crystal	space group	system	method	remark	result
low-density amorphous structure of InGaZnO₄ at 5.53 grams per cubic centimetre	-	O atom (bonded to 1 In, 1 Ga and 1 Zn; to 1 In, 1 Ga and 2 Zn without the defect; 1.81 Å from the defect) at interstitial H (charge -1; as a hydroxyl; nearest metals Zn at 2.3 Å, In at 2.6 Å, Zn at 2.9 Å, In at 2.9 Å and Ga at 2.9 Å)	LAK on r2SCAN geometries	such values missed their lab check; a learned potential made the glass; metals trap two of the electrons, and in HSE06 such forms are almost never as stable as charge +1	NQCC C_Q for ¹⁷O -3.77 MHz
otherwise H-passivated Ge(001)-2×1 surface	-	reaction SnH4(g) → SnH3* + H* (dissociative adsorption) at the two atoms of one dimer (bare Ge and bare Ge), surface cell area 2.56 nm²	r2SCAN+rVV10	not checked against measurements	adsorption energy before reaction, E(adsorbed) − E(separated) -0.56 eV; energy change on going from the separated reactants to the product -2.06 eV
CsHgBr₃	Pm3̄m	r²SCAN geometry	LAK + Boltzmann transport with a constant relaxation time	the same calculation in r2SCAN missed its lab check on Hall coefficients for a constant mean free path; without dispersion, so weakly bound layers or chains may lie too far apart; its Fermi surface is small, so slight doping could change this greatly; the mean Hall coefficient's sign depends on the scattering that is assumed	ordinary Hall coefficient for ωcτ ≪ 1 at 295 K (RH < 0 for electrons) -320 ×10⁻¹⁰ m³/C
α-Al₂O₃(0001) (hydroxylated, bridging OH: 15.3 nm⁻²)	-	band of the O-H stretch of OH bonded to two Al (one mode per cell) at the reacting site before the step O-H* + O-MoF5* → (O)2MoF4* + HF (earlier: MoF6 binds at O-H and loses F as HF), 1.4 nm² supercell	PBEsol	not checked against measurements	absolute IR intensity A per cell (E-field perpendicular to the surface) 13 km/mol